HSE06 on r2SCAN geometries run on reduced-density amorphous InGaZnO4 (ρ = 4.75 g cm⁻³), O atom (bonded to 2 Ga and 1 Zn; 3.02 Å from the defect) at an O vacancy (charge 0; the missing O was bonded to 2 In and 1 Ga; nearest metals Ga at 1.6 Å, In at 1.8 Å, In at 2.4 Å, Ga at 3.4 Å and In at 3.6 Å) (remark: such values missed their lab check; a learned potential made the glass) finished: electric quadrupole coupling constant C_Q of the O-17 nucleus = 5.38 MHz